Calculated properties

Within r2SCAN, an O vacancy near the SiO2 interface on the polar faces of 4H-SiC (model 3) (0.8 Å into a-SiO2 from interface 1, SiO2/4H-SiC(0001) (Si face), 2 Si neighbors) (remark: one site in one model; shallow levels aren't counted) is found to have a stable charge across the gap of 4H-SiC of 0.00 e.